ZrCrKS₄ (space group P2/m); r2SCAN+rVV10; shear modulus 25 GPa; Young modulus 63 GPa
Pb₃Ca₉O₂ (space group P3̄m1); DFT-r2SCAN; shear modulus 41 GPa; Young modulus 96 GPa
AlZnAsS (space group Pmn2₁); r2SCAN+rVV10; shear modulus 39 GPa; Young modulus 101 GPa
Li4RhIn (space group P21/m); DFT-r2SCAN; shear modulus 16 GPa; Young modulus 44 GPa
Ba3Bi4O12 (space group Im-3m); DFT-r2SCAN; shear modulus 74 GPa; Young modulus 185 GPa
AlZr₃N (space group Cmcm); r2SCAN+rVV10; shear modulus 99 GPa; Young modulus 244 GPa
In₄Mg₇La₃ (space group C2/m); r2SCAN+rVV10; shear modulus 31 GPa; Young modulus 76 GPa
TaHfN₃ (space group Pnma); DFT-r2SCAN; shear modulus 129 GPa; Young modulus 335 GPa
GeSb₂Se₄ (space group R3̄m); r2SCAN+rVV10; shear modulus 26 GPa; Young modulus 64 GPa
antiperovskite InNi₃N; DFT-PBEsol; shear modulus 73 GPa; Young modulus 196 GPa
Hf₂CN (space group R3̄m); r2SCAN+rVV10; shear modulus 203 GPa; Young modulus 486 GPa
In₅Ba₂P₅ (space group Pnma); r2SCAN+rVV10; shear modulus 32 GPa; Young modulus 81 GPa
Lu3SeS2 (space group P-3m1); DFT-r2SCAN; shear modulus 45 GPa; Young modulus 118 GPa
Heusler Co2FeSn (space group Fm-3m); DFT-r2SCAN; shear modulus 85 GPa; Young modulus 221 GPa
Al₂Ni₄Li₃ (space group P3̄m1); DFT-r2SCAN; shear modulus 63 GPa; Young modulus 156 GPa
AlMo₂Nb₂C₃ (space group P6₃/mmc); DFT (LDA); shear modulus 136 GPa; Young modulus 344 GPa
Al₂Rh₃Nb (space group P4/mmm); DFT-r2SCAN; shear modulus 120 GPa; Young modulus 306 GPa
Al₄Cu₁₅Ge (space group P4/mmm); DFT-r2SCAN; shear modulus 52 GPa; Young modulus 139 GPa
Fe₃Th₂B₆ (space group Cmmm); DFT-r2SCAN; shear modulus 134 GPa; Young modulus 320 GPa
Sr₆HoScB₆O₁₈ (space group R3̄); DFT-r2SCAN; shear modulus 46 GPa; Young modulus 117 GPa
cadmium oxyorthosilicate (space group P4/nmm); DFT-r2SCAN; shear modulus 45 GPa; Young modulus 121 GPa
CsTaWO6 (space group Imma); DFT-r2SCAN; shear modulus 97 GPa; Young modulus 235 GPa
RuAsS (space group P2₁); r2SCAN+rVV10; shear modulus 99 GPa; Young modulus 245 GPa
Cs2TeO4 (space group Pnma); r2SCAN+rVV10; shear modulus 10 GPa; Young modulus 27 GPa